Calculated properties

rhombohedral Al4C3, under uniaxial strain of +2.4% in the [11-20] direction | HSE | calculated lowest direct bandgap 2.863 eV